compound & space group & functional & remark & result \\
\hline
SrRu2O6 & P63/mcm & GGA-PBEsol & - & elastic stiffness constant C44 29.05 GPa; polycrystalline Poisson's ratio ν (Hill average) 0.346; v_L (polycrystal) 5.286 km s⁻¹; transverse sound velocity v_t of the polycrystalline aggregate 2.565 km s⁻¹; elastic-constant Debye temperature T_D 360.4 K \\
titanium nickel gallium nitride Ti4NiGaN2 & P-6m2 & PET-OMat-S (machine-learned potential) & - & elastic stiffness constant C44 76.99 GPa; polycrystalline Poisson's ratio ν (Hill average) 0.280; v_L (polycrystal) 6.876 km s⁻¹; transverse sound velocity v_t of the polycrystalline aggregate 3.804 km s⁻¹; elastic-constant Debye temperature T_D 543.3 K \\
intermetallic CaLaZn & I4mm & SevenNet-l3i5 (machine-learned potential) & - & elastic stiffness constant C44 11.59 GPa; polycrystalline Poisson's ratio ν (Hill average) 0.303; v_L (polycrystal) 2.850 km s⁻¹; transverse sound velocity v_t of the polycrystalline aggregate 1.514 km s⁻¹; elastic-constant Debye temperature T_D 160.6 K \\
intermetallic RuIrNi2Al4 & R-3m & MACE-MPA-0 (machine-learned potential) & - & elastic stiffness constant C44 62.87 GPa; polycrystalline Poisson's ratio ν (Hill average) 0.337; v_L (polycrystal) 5.950 km s⁻¹; transverse sound velocity v_t of the polycrystalline aggregate 2.949 km s⁻¹; elastic-constant Debye temperature T_D 419.7 K \\
intermetallic CoAg4Cu3 & P3m1 & EAM (force field) & - & elastic stiffness constant C44 30.92 GPa; polycrystalline Poisson's ratio ν (Hill average) 0.364 \\
AsSeCl & P3m1 & PET-OMAD-S+D3(BJ) (machine-learned potential) & - & elastic stiffness constant C44 15.73 GPa; polycrystalline Poisson's ratio ν (Hill average) 0.266 \\
potassium magnesium cadmium arsenide KMg2Cd2As3 & R-3m & PET-MAD-S 1.6 (machine-learned potential) & - & elastic stiffness constant C44 23.04 GPa; polycrystalline Poisson's ratio ν (Hill average) 0.228; v_L (polycrystal) 4.140 km s⁻¹; transverse sound velocity v_t of the polycrystalline aggregate 2.458 km s⁻¹; elastic-constant Debye temperature T_D 275.5 K \\
intermetallic ZrTa2Al4 & I4/mmm & PET-OMat-S (machine-learned potential) & - & elastic stiffness constant C44 78.91 GPa; polycrystalline Poisson's ratio ν (Hill average) 0.241; v_L (polycrystal) 5.600 km s⁻¹; transverse sound velocity v_t of the polycrystalline aggregate 3.272 km s⁻¹; elastic-constant Debye temperature T_D 414.3 K \\
barium gadolinium oxide BaGdO2 & R-3m & SevenNet-l3i5 (machine-learned potential) & - & elastic stiffness constant C44 35.63 GPa; polycrystalline Poisson's ratio ν (Hill average) 0.285; v_L (polycrystal) 4.371 km s⁻¹; transverse sound velocity v_t of the polycrystalline aggregate 2.397 km s⁻¹; elastic-constant Debye temperature T_D 301.4 K \\
intermetallic CaMg4Ag2 & P42/mnm & PET-OMAD-S (machine-learned potential) & - & elastic stiffness constant C44 26.24 GPa; polycrystalline Poisson's ratio ν (Hill average) 0.316; v_L (polycrystal) 4.283 km s⁻¹; transverse sound velocity v_t of the polycrystalline aggregate 2.223 km s⁻¹; elastic-constant Debye temperature T_D 262.9 K \\
intermetallic Ti4Nb4Ir & I4/mmm & SevenNet-l3i5 (machine-learned potential) & - & elastic stiffness constant C44 20.70 GPa; polycrystalline Poisson's ratio ν (Hill average) 0.449; v_L (polycrystal) 4.816 km s⁻¹; transverse sound velocity v_t of the polycrystalline aggregate 1.460 km s⁻¹; elastic-constant Debye temperature T_D 192.5 K \\
hedyphane (Ca2Pb3As3O12Cl) & - & r²SCAN & - & elastic stiffness constant C44 20.86 GPa; polycrystalline Poisson's ratio ν (Hill average) 0.323; v_L (polycrystal) 4.160 km s⁻¹; transverse sound velocity v_t of the polycrystalline aggregate 2.126 km s⁻¹; elastic-constant Debye temperature T_D 285.4 K \\
intermetallic FeCoPt4Ni2 & I4/mmm & MACE-MPA-0 (machine-learned potential) & - & elastic stiffness constant C44 112.2 GPa; polycrystalline Poisson's ratio ν (Hill average) 0.318; v_L (polycrystal) 4.628 km s⁻¹; transverse sound velocity v_t of the polycrystalline aggregate 2.389 km s⁻¹; elastic-constant Debye temperature T_D 333.2 K \\
intermetallic Ni3Pt & P63/mmc & EAM (force field) & - & elastic stiffness constant C44 55.53 GPa; polycrystalline Poisson's ratio ν (Hill average) 0.358; v_L (polycrystal) 4.618 km s⁻¹; transverse sound velocity v_t of the polycrystalline aggregate 2.170 km s⁻¹; elastic-constant Debye temperature T_D 322.9 K \\
intermetallic BaSr2Cu & R-3m & SevenNet-l3i5 (machine-learned potential) & - & elastic stiffness constant C44 10.74 GPa; polycrystalline Poisson's ratio ν (Hill average) 0.330; v_L (polycrystal) 2.942 km s⁻¹; transverse sound velocity v_t of the polycrystalline aggregate 1.483 km s⁻¹; elastic-constant Debye temperature T_D 137.8 K \\
barium strontium iron oxide Ba2SrFeO6 & I4/m & r²SCAN & doubtful: the cell is unstable against strain in DFT & elastic stiffness constant C44 28.36 GPa; polycrystalline Poisson's ratio ν (Hill average) 0.327; v_L (polycrystal) 5.453 km s⁻¹; transverse sound velocity v_t of the polycrystalline aggregate 2.762 km s⁻¹; elastic-constant Debye temperature T_D 374.7 K \\
Sc2Zn & I4/mmm & PET-OMat-S (machine-learned potential) & - & elastic stiffness constant C44 48.22 GPa; polycrystalline Poisson's ratio ν (Hill average) 0.268; v_L (polycrystal) 5.088 km s⁻¹; transverse sound velocity v_t of the polycrystalline aggregate 2.863 km s⁻¹; elastic-constant Debye temperature T_D 343.4 K \\
titanium vanadium molybdenum nitride TiVMo2N4 & P-6m2 & PET-OMat-S (machine-learned potential) & - & elastic stiffness constant C44 238.3 GPa; polycrystalline Poisson's ratio ν (Hill average) 0.216; v_L (polycrystal) 9.190 km s⁻¹; transverse sound velocity v_t of the polycrystalline aggregate 5.532 km s⁻¹; elastic-constant Debye temperature T_D 857.3 K \\
intermetallic Hf5Ru4Co & P4/mmm & PET-OMat-S (machine-learned potential) & - & elastic stiffness constant C44 71.75 GPa; polycrystalline Poisson's ratio ν (Hill average) 0.295; v_L (polycrystal) 4.731 km s⁻¹; transverse sound velocity v_t of the polycrystalline aggregate 2.551 km s⁻¹; elastic-constant Debye temperature T_D 331.1 K \\
HgGaSbTe & R3m & PET-OMAD-S (machine-learned potential) & - & elastic stiffness constant C44 17.07 GPa; polycrystalline Poisson's ratio ν (Hill average) 0.313; v_L (polycrystal) 3.138 km s⁻¹; transverse sound velocity v_t of the polycrystalline aggregate 1.636 km s⁻¹; elastic-constant Debye temperature T_D 172.9 K \\
potassium cadmium tin sulfide K2CdSnS4 & I-42m & SevenNet-l3i5 (machine-learned potential) & - & elastic stiffness constant C44 4.85 GPa; polycrystalline Poisson's ratio ν (Hill average) 0.305; v_L (polycrystal) 3.090 km s⁻¹; transverse sound velocity v_t of the polycrystalline aggregate 1.635 km s⁻¹; elastic-constant Debye temperature T_D 181.8 K \\
intermetallic BaPtSn3 & Fmm2 & SevenNet-l3i5 (machine-learned potential) & - & elastic stiffness constant C44 13.04 GPa; polycrystalline Poisson's ratio ν (Hill average) 0.399; v_L (polycrystal) 3.221 km s⁻¹; transverse sound velocity v_t of the polycrystalline aggregate 1.321 km s⁻¹; elastic-constant Debye temperature T_D 146.8 K \\
intermetallic Mn3Fe2Pd2Ni3 & P4mm & PET-OMat-S (machine-learned potential) & - & elastic stiffness constant C44 96.02 GPa; polycrystalline Poisson's ratio ν (Hill average) 0.324 \\
intermetallic Co6Pd & P-3m1 & EAM (force field) & - & elastic stiffness constant C44 55.75 GPa; polycrystalline Poisson's ratio ν (Hill average) 0.355 \\